Calculated properties

crystal; method; remark; result
elementary step HN(CH₃)₂* + * → N(CH₃)₂* + H* on NbSi₂(101̄2) with Si termination; harmonic transition-state theory on rev-vdW-DF2; this method missed its lab check on barriers; "log10(kf/s⁻¹) at 200 °C 5.5; log10(kf/s⁻¹) at 300 °C 6.8; log10(kf/s⁻¹) at 400 °C 7.7; 300 °C reverse rate constant per site at unit coverages, log10(k/s⁻¹) 1.2; log₁₀ of the surface reaction probability per collision from the gas phase at 300 °C -0.6"
elementary step AlH(CH₃)₂F* + * → AlH(CH₃)₂* + F* on RuAl(100) with Al termination; harmonic transition-state theory on RPBE//rev-vdW-DF2; -; "log10(kf/s⁻¹) at 200 °C 8.6; log10(kf/s⁻¹) at 300 °C 9.3; log10(kf/s⁻¹) at 400 °C 9.9; 300 °C reverse rate constant per site at unit coverages, log10(k/s⁻¹) 9.5"
BH₂N(CH₃)₂* dissociation into N(CH₃)₂* and BH₂* on W(110); harmonic transition-state theory on optB88-vdW//rev-vdW-DF2; "the same calculation in rev-vdW-DF2 missed its lab check on barriers; the barrier may be too low, as DFT didn't follow the whole path"; "log10(kf/s⁻¹) at 200 °C 2.8; log10(kf/s⁻¹) at 300 °C 4.8; log10(kf/s⁻¹) at 400 °C 6.2; 300 °C reverse rate constant per site at unit coverages, log10(k/s⁻¹) 6.0; log₁₀ of the surface reaction probability per collision from the gas phase at 300 °C 0.0"
reaction Ti(N(CH3)2)3(NH3)(Cp)* → Ti(N(CH3)2)3(Cp)* + NH3* on N/Ti-terminated TiN(100); harmonic transition-state theory on RPBE//rev-vdW-DF2; only an estimate, as no saddle converged; "log10(kf/s⁻¹) at 200 °C 9.6; log10(kf/s⁻¹) at 300 °C 10.1; log10(kf/s⁻¹) at 400 °C 10.5; 300 °C reverse rate constant per site at unit coverages, log10(k/s⁻¹) -6.7"